Simulation summary

LAK ΔSCF on r²SCAN geometries predicts that an Al atom (bonded to 3 O at 1.81 to 1.83 Å and 1 Mo at 2.70 Å; 2.3 Å into the amorphous Al2O3 from the electrode's outer plane) in a stack of metal-insulator-metal structure with Mo(110) electrodes and an amorphous Al$_2$O$_3$ dielectric (remark: atoms' shifts narrowly missed their lab check; one small model of the interface; the stack has a lower, rebuilt form; the oxide's binding energies are probably too high) has a Fermi-level-referenced Al 2p binding energy (calibrated with one measured line) of 73.91 eV. r²SCAN ΔSCF on HSE06 geometries predicts that an added Al atom (bonded to 5 O at 1.81 to 1.88 Å; 2.0 Å into the orthorhombic Hf0.5Zr0.5O2 from the interface) at an O vacancy with 2 Al in place of Zr and Hf beside it (charge -2; 0.8 Å into the orthorhombic Hf0.5Zr0.5O2 from the interface) in a stack of layer of (100)-oriented o-Hf$_{0.5}$Zr$_{0.5}$O$_2$ with an amorphous SiO$_2$ underlayer (remark: atoms' shifts narrowly missed their lab check; one small model of the interface; the alloy is an ordered stand-in; includes a wider rearrangement of the stack; atoms move off their sites) has a core-level Al 2p binding energy (from the valence band maximum of orthorhombic Hf0.5Zr0.5O2, calibrated to one measured line) of 72.08 eV.